Computed values

1. Lu₂Pd₂In (P4/mbm, no. 127), (100) surface, 11.4 Å thick film: GGA-PBEsol surface energy 1.47 J/m²
2. rhombohedral Sb (R-3m), (10-11) surface, 18.0 Å film: PET-OMAD-S (machine-learned potential) surface energy 0.36 J/m²
3. ZrTiSi2 (Pmn21), (100) surface, 7.5 Å film: DFT-LDA (remark: doubtful: it includes the strain energy of another functional's geometry) surface energy 2.23 J/m²
4. Ga₄AlP₅ (R3m, no. 160), (11-20) surface, 3.8 Å thick film: revPBE (remark: doubtful: it includes the strain energy of another functional's geometry) surface energy 0.55 J/m²
5. rutile SnO₂ (P4₂/mnm, no. 136), (001) surface, 6.5 Å thick film: r²SCAN (remark: doubtful: it includes the strain energy of another functional's geometry) surface energy 2.08 J/m²
6. CdZn₂Se₃ (P6₃mc, no. 186), (10-10) surface, 3.5 Å thick film: GGA-PBE (remark: doubtful: it includes the strain energy of another functional's geometry) surface energy 0.27 J/m²
7. Ni₃Sb₄ (C2/m, no. 12), (001) surface, 10.4 Å thick film: GGA-PBEsol surface energy 0.41 J/m²
8. Pb5SSe2Te2 (R3m), (11-20) surface, 8.8 Å film: PET-MAD-S 1.6 (machine-learned potential) surface energy 0.26 J/m²
9. Mo₂Re (Fmmm, no. 69), (100) surface, 6.2 Å thick film: vdW-DF-cx surface energy 3.58 J/m²
10. Si₃C (R3m, no. 160), (11-20) surface, 5.1 Å thick film: DFT-LDA (remark: doubtful: it includes the strain energy of another functional's geometry) surface energy 1.36 J/m²
11. TiCoNiSi₆ (I4mm, no. 107), (100) surface, 7.3 Å thick film: PET-OMat-S (machine-learned potential) surface energy 1.41 J/m²
12. wurtzite ZnS, (10-10) surface, 13.1 Å thick film: GGA-PBEsol surface energy 0.48 J/m²
13. CoNiSi₂ (Pmc2₁, no. 26), (010) surface, 11.5 Å thick film: SevenNet-0 (machine-learned potential) surface energy 2.73 J/m²
14. CoTi (Pm-3m), (110) surface, 4.2 Å film: GGA-PBEsol (remark: doubtful) surface energy 1.98 J/m²
15. RhCo (C2/m, no. 12), (001) surface, 15.8 Å thick film: GGA-PBEsol surface energy 2.65 J/m²
16. VSiC₂ (P3m1, no. 156), (11-20) surface, 7.8 Å thick film: PET-OMat-S (machine-learned potential) surface energy 2.16 J/m²
17. SnGe (Fmmm, no. 69), (100) surface, 11.0 Å thick film: GGA-PBE surface energy 0.39 J/m²
18. PtCoSi₄ (R-3m, no. 166), (11-20) surface, 3.9 Å thick film: GGA-PBEsol surface energy 1.59 J/m²
19. Ni₂GeSi (Pmn2₁, no. 31), (100) surface, 6.8 Å thick film: GGA-PBE surface energy 1.58 J/m²
20. HfTiC (R3m, no. 160), (11-20) surface, 4.8 Å thick film: DFT-LDA (remark: doubtful: it includes the strain energy of another functional's geometry) surface energy 3.26 J/m²
21. Nb3W2Mo (P3m1), (11-20) surface, 4.6 Å film: DFT-LDA (remark: doubtful: it includes the strain energy of another functional's geometry) surface energy 2.95 J/m²
22. B2 NiAl (Pm-3m, no. 221), (110) surface, 6.1 Å thick film: DFT-LDA (remark: doubtful: it includes the strain energy of another functional's geometry) surface energy 2.11 J/m²
23. anatase TiO₂ (I4₁/amd, no. 141), (100) surface, 5.7 Å thick film: optB88-vdW surface energy 0.95 J/m² [experiment: TiO2 (anatase, I41/amd): mean surface energy 0.74 J/m² (anhydrous surface)]
24. Cu (Fm-3m), (110) surface, 5.1 Å film: revPBE (remark: doubtful: it includes the strain energy of another functional's geometry) surface energy 1.39 J/m² [experiment: Cu (Fm-3m): mean surface energy 1.78 J/m²]
25. TaS (P-6m2, no. 187), (11-20) surface, 8.2 Å thick film: BLYP (remark: doubtful: it includes the strain energy of another functional's geometry) surface energy 0.73 J/m²
26. Ni₂MgSn (Fm-3m, no. 225), (110) surface, 8.6 Å thick film: SevenNet-0 (machine-learned potential) surface energy 0.80 J/m²
27. GeSn₂N₄ (P2₁/m, no. 11), (010) surface, 5.0 Å thick film: r2SCAN+D3(BJ) (remark: doubtful: it includes the strain energy of another functional's geometry) surface energy 2.03 J/m²
28. AlGa₅P₆ (Cm, no. 8), (010) surface, 17.5 Å thick film: SevenNet-0 (machine-learned potential) surface energy 0.69 J/m²
29. MgZnSSe (P3m1, no. 156), (11-20) surface, 4.0 Å thick film: DFT-LDA (remark: doubtful: it includes the strain energy of another functional's geometry) surface energy 0.42 J/m²
30. NiAs-type ZrTe, (11-20) surface, 7.5 Å thick film: PET-OMAD-S (machine-learned potential) surface energy 0.94 J/m²
31. orthorhombic MgSiN₂ (Pna2₁, no. 33), (100) surface, 10.6 Å thick film: DFT-LDA (remark: doubtful: it includes the strain energy of another functional's geometry) surface energy 2.12 J/m²
32. wurtzite GaP (P6₃mc, no. 186), (11-20) surface, 15.3 Å thick film: GGA-PBEsol surface energy 0.79 J/m² [experiment: GaP (zinc-blende, F-43m): surface energy 1.9 J/m² ((110) face)]